Calculated properties

Formula & Method & Remark & Barrier to pass through the sheet from its deepest site [eV] \\
\hline
single Y atom on freestanding h-BN monolayer with a 21.8° tilt grain boundary of pentagon-heptagon (5-7) pairs containing N-N bonds & rev-vdW-DF2 on r²SCAN+rVV10 geometries & not checked against measurements; the highest hop lies on one face, not in the crossing & 3.41 \\